First-principles data

crystal	space group	case	measured	functional	remark	result
In2GaAlSb4	No. 8	-	-	r²SCAN	-	directional harmonic mean hole mass ⟨1/m_h*⟩⁻¹ 0.068 m₀
SnGe	No. 186	-	-	GFN1-xTB (tight binding)	-	lowest optical phonon frequency at Γ (imaginary shown as negative) 27.99 1/cm
Hf2N2O	Cmc21	-	-	GGA-PBE	-	atomic volume 20.3 Å3/atom
HfIn3N4	No. 221	-	-	GGA-PBEsol	-	density ρ 9.531 g/cm^3; nearest-neighbor distance averaged over all atoms 2.328 Å; unit-cell parameter a 4.655 Å; avg. NN distance at the In site (6 neighbors) 2.328 Å
Sb2O3	No. 164	-	Sb2O3 (valentinite, Pccn): density = 5.67 g/cm³ (listed as specific gravity)	GGA-PBEsol	-	density ρ 6.989 g/cm^3; nearest-neighbor distance averaged over all atoms 2.255 Å; unit-cell parameter a 3.775 Å; lattice constant c 5.613 Å; avg. NN distance at the Sb site (7 neighbors) 2.396 Å
fcc Ni	-	-	saturation moment per atom = 0.61 μB (fcc, 298 K)	WC	-	net spin moment 0.61 Bohr magnetons per atom
Pb2RuNbO6	No. 87	-	-	RPBE	-	N(E) within ~0.2 eV of E_F 0.327 states/eV per atom; DOS spin polarization near E_F -79.23 %; highest spin moment of any atom 0.748 Bohr magnetons
SnSiGe2	No. 25	-	-	GGA-PBEsol	-	Θ_D (elastic) 325.6 K
WMoO6	Imma	at 2 GPa	-	HSE06@PBE	-	calculated bandgap 1.80 eV
NbSnS4	-	ultrathin sheet, uniaxial strain of +1.5% in the sheet plane, transverse to the shortest primitive vector	-	DFT-LDA	-	N(E) within ~0.2 eV of E_F 0.439 states/eV per atom; strain energy 1.803 meV per atom; uniaxial stress (tension positive) 1.044 N/m
ZrSn3O8	No. 3	-	-	DFT-LDA	doubtful: it includes the strain energy of another functional's geometry	ΔE_f -2.46 eV per atom
Ti2Mo2Co5Ni	No. 123	-	-	SevenNet-0 (machine-learned potential)	-	c11 149.7 GPa; c12 204.0 GPa; c13 173.1 GPa; c33 277.6 GPa; c44 65.86 GPa
Sr2HfTiO6	No. 25	+3% biaxial strain parallel to (100)	-	GGA-PBEsol	-	unit-cell parameter a 3.934 Å; cell length b 8.171 Å; lattice constant c 4.180 Å; density ρ 6.150 g/cm^3; nearest-neighbor distance averaged over all atoms 2.084 Å; shortest Hf–neighbor distance in the first coordination shell 1.990 Å
Ti5WC3	Cm	+2.25% shear strain between [010] and [100]	-	PET-MAD-S 1.6 (machine-learned potential)	-	strain energy 2.285 meV per atom; shear stress 2.474 GPa
Ge4HfSnO8	No. 10	-	-	GGA-PBEsol	-	unit-cell parameter a 7.036 Å; cell length b 3.128 Å; lattice constant c 9.065 Å; density ρ 5.957 g/cm^3; nearest-neighbor distance averaged over all atoms 1.997 Å; conventional unit cell angle β 90.09 deg
Zr2CSe	P63/mmc	on the lattice of Zr2CS	-	r²SCAN	-	nearest-neighbor distance averaged over all atoms 2.409 Å; avg. NN distance at the Se site (6 neighbors) 2.722 Å